Computed values

Q: What does SevenNet-0 (machine-learned potential) give for NiAs-type ScTe (space group P63/mmc) (-1% biaxial strain in the (10-10) plane)?
A: The mean atomic volume is 25 Å³ per atom.

Task: estimate the r²SCAN result for La4ScGa3O12 (space group P-1).
Answer: mean atomic volume 12 Å³ per atom